Computed values

## 5-atom Ag cluster on TiN(111) terminated by a complete F layer at the positions of the next N layer, adsorption only, no surface reaction
r2SCAN+rVV10 results
remark: this method missed its lab check; a larger cell may hold a lower, longer shape; an idealized termination
energy of the heaped or upright form less the flat-lying form: 0.10 eV

## magnesium cluster (n = 4) on a bare alpha-phase Al2O3(0001) substrate, adsorption only, no surface reaction
rev-vdW-DF2 results
remark: the same calculation in r2SCAN+rVV10 missed its lab check; the flat form isn't level
energy of the heaped or upright form less the flat-lying form: 0.09 eV

## a 4-atom W cluster on α-cristobalite SiO2(101) with 4.9 single silanols per nm², unreacted with the surface
HSE06+D3(BJ)//r2SCAN+rVV10 results
remark: the same calculation in r2SCAN+rVV10 missed its lab check; may include a change of the surface itself; rests on an intact structure that is metastable against reacting with the surface
energy of the heaped or upright form less the flat-lying form: 0.28 eV

## a 5-atom Sb cluster on monolayer MoS2, unreacted with the surface
rev-vdW-DF2 results
remark: the same calculation in r2SCAN+rVV10 missed its lab check
energy of the heaped or upright form less the flat-lying form: -0.79 eV